DFT results

Bi2MgTe4 in C2/m, monoclinic by r2SCAN+rVV10 -> formation energy -0.5 eV/atom